DFT results

Q: What does PBEsol give for interfacial Ge in the Rh(111)/N-TiN(111) coincidence interface (N-terminated TiN) (one impurity atom per 1.00 nm², near-coincidence match of 16:13 surface cells, in-plane rotation 13.9°, misfit accommodated by straining TiN -0.4% and -0.4%) (remark: the same calculation in r2SCAN missed its lab check; an idealized interface, with no sites tried inside the TiN)?
A: The solute-induced change in the work of separation per solute atom in the Rice-Wang model, solute on the TiN side after fracture (negative = embrittling) is -0.85 eV.

Task: estimate the PBEsol result for bismuth at the coincidence-lattice interface between the (111) face of Cu and the (0001) face of Ti (one solute per 0.66 nm² of interface, lattice-matched at 4:3 surface cells with a 30° twist, mismatch strain of -0.6% and -0.6% taken up by Ti) (remark: the same calculation in r2SCAN missed its lab check; an idealized interface, with no sites tried inside the Ti; the conductor would break within itself first).
Answer: Rice-Wang change in cleavage work per impurity atom (negative when embrittling), impurity left on the Cu side of the cleaved interface -2.14 eV

Q: What does PBEsol give for Mo(Be) Σ3 (111)/[1-10] symmetric tilt grain boundary, bcc Mo host with Be at the boundary (areal solute density 1/0.69 nm⁻²) (remark: only its sign in r2SCAN was checked against measurements)?
A: The ΔW_sep per solute atom (Rice-Wang), solute at the most stable site of either fracture surface, negative for embrittlement is 0.31 eV.

Q: What does PBEsol give for Mn substituting for Ni at the coincidence interface of Si-terminated NiSi2(111) with Ti-terminated TiN(111) (one solute atom per 0.88 nm², matched at 7:12 surface cells, rotated by 10.9°, TiN strained by -2.8% and -2.8%) (remark: the same calculation in r2SCAN missed its lab check; an idealized interface, with no sites tried inside the TiN; the conductor would break within itself first)?
A: The solute-induced change in the work of separation per solute atom in the Rice-Wang model, solute on the TiN side after fracture (negative = embrittling) is 3.49 eV.

Task: estimate the RPBE result for Co segregated at the Σ3 (112)[1-10] symmetric tilt grain boundary in fcc Rh (areal solute density 1/0.71 nm⁻²) (remark: only its sign in r2SCAN was checked against measurements).
Answer: ΔW_sep per solute atom (Rice-Wang), solute at the most stable site of either fracture surface, negative for embrittlement -0.08 eV

Q: What does RPBE give for Zn at the Σ9 (114)[1-10] symmetric tilt grain boundary in bcc W (one solute atom per 0.85 nm²) (remark: only its sign in r2SCAN was checked against measurements)?
A: The ΔW_sep per solute atom (Rice-Wang), solute at the most stable site of either fracture surface, negative for embrittlement is -1.67 eV.

Q: What does r2SCAN give for Ta at the coincidence interface of Ir(111) with N-terminated TiN(111) (one solute atom per 1.02 nm², matched at 16:13 surface cells, rotated by 13.9°, TiN strained by 0.8% and 0.8%) (remark: this method missed its lab check; an idealized interface, with no sites tried inside the TiN)?
A: The Rice-Wang change in cleavage work per impurity atom (negative when embrittling), impurity left on the Ir side of the cleaved interface is 0.33 eV and the segregation-induced change in ideal work of fracture per unit area, solute ending up on the Ir fracture surface is 0.05 J/m2.

Task: estimate the PBEsol result for Pd at the symmetric [1-210] tilt grain boundary with (10-11) boundary plane in hcp Ru (areal solute density 1/0.66 nm⁻²) (remark: only its sign in r2SCAN was checked against measurements).
Answer: solute-induced change in the work of separation per solute atom in the Rice-Wang model, solute staying where cleavage leaves it (negative = embrittling) -0.82 eV

Q: What does RPBE give for H at the Σ5 (001) twist grain boundary in fcc Cu (one solute atom per 0.64 nm²) (remark: only its sign in r2SCAN was checked against measurements)?
A: The solute-induced change in the work of separation per solute atom in the Rice-Wang model, solute staying where cleavage leaves it (negative = embrittling) is -0.32 eV.

Task: estimate the PBEsol result for boron at the coincidence-site-lattice interface between copper (111) and tantalum-terminated rock-salt TaN(111) (one impurity atom per 0.72 nm², near-coincidence match of 13:9 surface cells, in-plane rotation 13.9°, misfit accommodated by straining TaN -2.3% and -2.3%) (remark: the same calculation in r2SCAN missed its lab check; an idealized interface, with no sites tried inside the TaN; the partner has distorted; the conductor would break within itself first).
Answer: Rice-Wang change in cleavage work per impurity atom (negative when embrittling), impurity left on the Cu side of the cleaved interface 1.44 eV

Q: What does r2SCAN give for Mo substituting for Ru at the coincidence interface of RuAl(110) with Ta-terminated WC-type TaN(0001) (one solute atom per 1.51 nm², matched at 6:10 surface cells, rotated by 24.7°, TaN strained by 1.6% and -0.5%) (remark: this method missed its lab check; an idealized interface, with no sites tried inside the TaN; its electronic state is unsure; the host has moments that may be an artifact; the conductor would break within itself first)?
A: The solute-induced change in the work of separation per solute atom in the Rice-Wang model, solute on the RuAl side after fracture (negative = embrittling) is -0.89 eV and the solute effect on work of separation, ΔW_sep per unit area, solute on the RuAl cleavage surface is -0.09 J/m2.

Q: What does r2SCAN give for Pd-segregated Cu(001)/TiN(001) coincidence interface (one impurity atom per 0.83 nm², near-coincidence match of 13:9 surface cells, in-plane rotation 33.7°, misfit accommodated by straining TiN 1.5% and 1.5%) (remark: this method missed its lab check; an idealized interface, with no sites tried inside the TiN)?
A: The Rice-Wang change in cleavage work per impurity atom (negative when embrittling), impurity left on the Cu side of the cleaved interface is 0.26 eV and the segregation-induced change in ideal work of fracture per unit area, solute ending up on the Cu fracture surface is 0.05 J/m2.

Task: estimate the PBEsol result for Mn substituting for Si at the coincidence interface of tetragonal MoSi2(110) with O-terminated α-quartz SiO2(0001) (one solute atom per 1.59 nm², matched at 9:7 surface cells, rotated by 19°, SiO2 strained by 4.4% and 4%) (remark: the same calculation in r2SCAN missed its lab check; an idealized interface, with no sites tried inside the SiO2; the partner has distorted; the fracture surfaces are metastable; a lower, rearranged form isn't counted; the conductor would break within itself first; the bare oxygen-rich face may have a lower form).
Answer: solute-induced change in the work of separation per solute atom in the Rice-Wang model, solute on the MoSi2 side after fracture (negative = embrittling) -0.15 eV

Task: estimate the PBEsol result for nickel at the coincidence-lattice interface between the (111) face of Rh and the (0001) face of Ti (one solute per 1.00 nm² of interface, lattice-matched at 16:13 surface cells with a 13.9° twist, mismatch strain of 1.6% and 1.6% taken up by Ti) (remark: the same calculation in r2SCAN missed its lab check; an idealized interface, with no sites tried inside the Ti; a lower structure may exist; the conductor would break within itself first).
Answer: Rice-Wang change in cleavage work per impurity atom (negative when embrittling), impurity left on the Rh side of the cleaved interface 0.15 eV

Q: What does PBEsol give for Zr replacing Cu at the (112)[1-10] STGB in θ-CuAl2 (areal solute density 1/0.83 nm⁻²) (remark: not checked against measurements; may depend strongly on the coverage; the fracture surfaces are metastable)?
A: The solute-induced change in the work of separation per solute atom in the Rice-Wang model, solute staying where cleavage leaves it (negative = embrittling) is 0.18 eV.

Task: estimate the PBEsol result for Mn in place of Sc at the Al3Sc(111)/SiC(111) (3C polytype, Si-terminated) coincidence interface (one impurity atom per 1.16 nm², near-coincidence match of 4:13 surface cells, in-plane rotation 13.9°, misfit accommodated by straining SiC 4.1% and 4.1%) (remark: the same calculation in r2SCAN missed its lab check; an idealized interface, with no sites tried inside the SiC; the conductor would break within itself first; includes a transfer of charge that parted faces wouldn't have).
Answer: solute-induced change in the work of separation per solute atom in the Rice-Wang model, solute on the SiC side after fracture (negative = embrittling) 2.37 eV